DFT results

With r2SCAN+rVV10 with independent particles and HSE06's gap, at 589 nm, we obtain for Cu1 K1 S2 Zn1 (I-4m2) a Δn at 589 nm (for hν < direct E<sub>g</sub>) of 0.065 and a refractive index at 589 nm (for photon energies below the direct gap) of 2.36.

With GW (G₀W₀@r2SCAN), we obtain for Al1 Ga1 Hg1 Se4 (I-4) a theoretical E<sub>g</sub> of 2.33 eV.